First-principles data

c-boron nitride, Mn incorporated on the B sublattice, charge 0, spin 2, about D2d symmetry, nucleus: Mn with 4 N at 1.81 to 1.82 Å, part of the defect and with the most spin
functional: HSE06 hybrid DFT
remark: transition-metal guests' couplings missed their lab check; the ground state is unsure; the orbital term is left out, and may be large
smallest-magnitude principal value of the ⁵⁵Mn hyperfine tensor: -53.3 MHz
⁵⁵Mn principal HFCC Aii (intermediate in magnitude): -85.8 MHz
strongest principal component of the manganese-55 hyperfine interaction: -85.8 MHz
core contribution to the isotropic hyperfine coupling A_iso(⁵⁵Mn): -207 MHz

silicon (Si), Au–Mn complex (Au_Si–Mn_i), charge +1, spin 3/2, about C3v symmetry, nucleus: Mn with 9 Si at 2.51 to 2.77 Å and 1 Au at 2.57 Å, part of the defect and with the most spin
functional: HSE06 hybrid DFT
remark: transition-metal guests' couplings missed their lab check; may be spin-contaminated; sensitive to the k-mesh; the orbital term is left out, and may be large
smallest-magnitude principal value of the ⁵⁵Mn hyperfine tensor: -78.1 MHz
⁵⁵Mn principal HFCC Aii (intermediate in magnitude): -78.1 MHz
strongest principal component of the manganese-55 hyperfine interaction: -82.1 MHz
core contribution to the isotropic hyperfine coupling A_iso(⁵⁵Mn): -335 MHz